Calculated properties

## orthorhombic Sn2HfTiO6 (Amm2)
DFT-PBEsol results
hole mass (harmonic mean over directions): 0.488 m_e